Calculations on an Os_Ga center in wurtzite gallium nitride (charge +2, spin 1/2, about Cs symmetry, nucleus: Ga with 4 N at 1.91 to 2.05 Å, 3.21 Å from the atom with the most spin, mean of 2 alike) with HSE (remark: the isotropic part lacks core polarization) yield an isotropic ⁶⁹Ga hyperfine coupling a of 42.3 MHz and an axial ⁶⁹Ga hyperfine coupling b (A∥ = a + 2b) of 6.28 MHz.

With r²SCAN+rVV10 + harmonic transition-state theory on rescaled rev-vdW-DF2 geometries and vibrations, we obtain for near-surface N migration away from the bulk at stepped Ru(10-15) (weakest-bound of 10 N adatoms per supercell (9.9 atoms/nm²), from its preferred site 2.15 to 4.3 Å below the surface to its preferred subsurface site in the top 2.15 Å, others still adsorbed) (remark: not checked against measurements) a log10 of the rate constant in s⁻¹ (200 °C) of 1.5, a log10 of the rate constant in s⁻¹ (300 °C) of 3.5 and a log10 of the rate constant in s⁻¹ (400 °C) of 4.9.

Calculations on an O atom (bonded to 2 Ga and 1 Zn; 3.46 Å from the defect) at interstitial H (charge -1; as a hydroxyl; nearest metals Zn at 2.3 Å, Zn at 2.4 Å, Ga at 2.5 Å, Ga at 2.6 Å and Zn at 2.7 Å) in amorphous indium gallium zinc oxide with an atomic ratio of In:Ga:Zn = 2:3:1 with r²SCAN (remark: not checked against measurements; a learned potential made the glass; metals trap two of the electrons, and in HSE06 such forms are almost never as stable as charge +1; without the cell's charged background, about 0.2 eV higher per unit of positive charge; with the core hole its sign may differ) yield an initial-state O 1s binding-energy shift (relative to its element's mean in the defect-free film) of 0.17 eV and an initial-state O 1s binding-energy shift (relative to the same atom without the defect) of -0.11 eV.

With r²SCAN, we obtain for the (V_Al–C_N) defect complex in wurtzite aluminum nitride (P6_3mc) (total magnetization (μB): 0 for q = 0, 1 for q = -1, metastable minimum for q = -1) (remark: it has rearranged away from the named sites; one charge is never the lowest (negative U); the same atoms are lower as another defect; such values missed their lab check) a relaxation energy (charge 0, from the geometry of charge -1) of 0.91 eV, a Huang Rhys factor (charge 0, from the geometry of charge -1) of 12, an effective phonon energy (charge 0, along the 0/-1 configuration coordinate) of 70 meV, a relaxation energy (charge -1, from the geometry of charge 0) of 0.87 eV, a Huang Rhys factor (charge -1, from the geometry of charge 0) of 12 and an effective phonon energy (charge -1, along the 0/-1 configuration coordinate) of 67 meV.

Calculations on a Cl atom (in Cl2MoO; bonded to Mo, and to Cu of the surface; one of 2 alike) of the adsorbed product of the step MoO2Cl2 → MoOCl2* + O* on bare Cu(111) surface (areal coverage of 1.14 per square nanometer) with r²SCAN ΔSCF on r²SCAN+rVV10 geometries (remark: not checked against measurements; not fully relaxed in its magnetic state; the product may have lower forms) yield a core-level Cl 2p3/2 binding-energy shift (relative to Cl bonded to Mo in gaseous MoO2Cl2, after adding the adsorbate-free surface's work function) of -2.93 eV, an initial-state part of the Cl 2p3/2 shift (relative to Cl bonded to Mo in gaseous MoO2Cl2, after adding the adsorbate-free surface's work function) of -0.11 eV and a final-state (screening) part of the Cl 2p3/2 shift (relative to Cl bonded to Mo in gaseous MoO2Cl2, after adding the adsorbate-free surface's work function) of -2.82 eV.

Calculations on a neutral In atom on Ge's site in bare Ge(111)-(2×2) surface with adatoms (surface supercell of 1.66 nm²) with HSE06-D3(BJ)//r²SCAN+rVV10 (remark: r2SCAN+rVV10 missed its lab check; may include the trapping of the dopant's carrier) yield a segregation energy from the sixth atomic layer to an adatom's place (negative if favourable) of -0.91 eV, a segregation energy from the sixth atomic layer to the top atomic layer (a site that bears an adatom) (negative if favourable) of -0.64 eV, a segregation energy from the sixth atomic layer to the top atomic layer (a threefold site) (negative if favourable) of -0.08 eV, a segregation energy from the sixth atomic layer to the second atomic layer (negative if favourable) of -0.36 eV and a segregation energy from the sixth atomic layer to the third atomic layer (negative if favourable) of -0.16 eV.

Calculations on the short-circuited Ru(0001)/Pca2_1-Hf0.5Zr0.5O2(111)/Ru(0001) heterostructure (6 cation planes thick, ordered alloy, hcp Ru strained to fit the film, abrupt single-domain model, polarization counted from cubic fluorite, with Zr in place of all the outermost cations at its top interface, polarized toward the top interface) with PBEsol on r²SCAN+rVV10 geometries (remark: not checked against measurements) yield a shift of the top interface's electron barrier from the stoichiometric interface's of 0.07 eV.

With r²SCAN, we obtain for a free-standing 3.04 nm thick (111) film of ZrN (Fm-3m) (23 atomic layers, both faces Zr-terminated, 300 K, current along [10-1]) (remark: not checked against measurements; magnetic here, unlike the bulk, perhaps spuriously; functionals differ widely on its moments) a ballistic conductance per width of 24.3 G₀/nm, a ballistic conductance per cross-sectional area of 0.619 ×10¹⁵ S/m², a ratio to the bulk's ballistic conductance per area of 0.549, a ratio to the bulk's conductivity (at the same constant relaxation time) of 0.324 and a share of the ballistic conductance in the better-conducting spin channel of 50 %.